{"formula": "Si(100)(2×1) with two F atoms per dimer (one on each Si)", "case": "etch step (*Si)2(*SiF)SiF + ClF(g) → (*Si)2SiF2 + *SiClF (ClF breaking the Si-Si dimer bond), 1.18 nm² cell", "xc": "r2SCAN+rVV10", "remark": "the molecule's second half may instead land elsewhere or escape", "new Si-F bond length in the product [Å]": 1.58, "new Si-Cl bond length in the product [Å]": 2.02}